zinc-blende gallium monoarsenide, W at the Ga position, charge -1 by r²SCAN => ⟨q_Bader⟩ over 4 As atoms at 2.4 Å from the defect centre -0.66 e, ⟨q_Bader⟩ over 11 Ga atoms at 4.0 Å from the defect centre 0.64 e
CuAu-type In₀.₅Ga₀.₅As, vacancy–Te complex (V_{As}–Te_{As}), In and Ga in alternate (001) planes (the real alloy is mostly random), charge 0, atom: As with 2 Ga at 2.43 to 2.47 Å and 2 In at 2.62 Å, 4.0 Å from the defect by r²SCAN => As Bader charge q (ground state) -0.70 e, shift in the QTAIM atomic charge of As from its value in the defect-free crystal -0.01 e